Formula	Symmetry	Functional	Volume per atom [Å3/atom]
InGa2AlAs4	I-4	PET-OMat-S (machine-learned potential)	25
Lu<sub>3</sub>ZnN	P4/mmm, #123	PBEsol	19